* monoclinic ZrO2 [P21/c], +4.5% shear strain between [100] and [010]: vdW-DF2 strain energy E<sub>s</sub> 8.464 meV atom⁻¹, shear stress 4.632 GPa
* Ni<sub>4</sub>PtPd<sub>2</sub>Co [P4/mmm]: r2SCAN mean density of states in a window of roughly ±0.2 eV centred on E<sub>F</sub> 1.078 states/eV per atom, spin polarization near the Fermi level -69.71 %, largest local magnetic moment (spin contribution) 2.159 μ_B, μ<sub>orb</sub> of the most magnetic element 0.069 μ_B